cesium iridium fluoride (Cs3IrF7) in #127 by r²SCAN shifted to the HSE06 gap -> long-wavelength index of refraction 1.57, clamped-ion dielectric permittivity ε(∞) 2.46, refractive index n (λ = 589 nm) 1.59, zero-frequency electronic birefringence Δn(0) 0.002, birefringence at a wavelength of 589 nm 0.002, direct absorption edge (α = 1 μm⁻¹) 5.29 eV